Calculated properties

Calculations on IrNi [Pm-3m, cubic] (in the IrAl lattice) with r2SCAN yield a net magnetic moment μ of 0.0 μB/atom.

With r2SCAN, we obtain for Ir5Co [P4/mmm, tetragonal] a net magnetic moment μ of 0.3 μB/atom.

Calculations on Gd2B [R-3m, rhombohedral] with PBEsol yield a net magnetic moment μ of 5.1 μB/atom.

Calculations on Sr2TiGaN [P4/mmm, tetragonal] with r2SCAN yield a net magnetic moment μ of 0.2 μB/atom.